reaction MoH2(EtCp)2* + O* → MoH2(EtCp)* + cyclo[C(CH2CH3)(O)CHCHCHCH]* on Mo(110); RPBE//rev-vdW-DF2 (remark: this method puts whole depositions too far uphill); energy of reaction with all species adsorbed separately: 0.90 eV
loss of one H atom from adsorbed SiHCl₂ to the Ru(0001) surface, leaving SiCl₂* and H*; r2SCAN+rVV10//rev-vdW-DF2 (remark: not checked against measurements); energy of reaction with all species adsorbed separately: -0.12 eV